Simulation summary

Task: estimate the MACE-MPA-0+D3(BJ) (machine-learned potential) result for Sc2InAlO6 in R3 (R3 order with 46% unlike pairs).
Answer: enthalpy of formation -3.09 eV atom⁻¹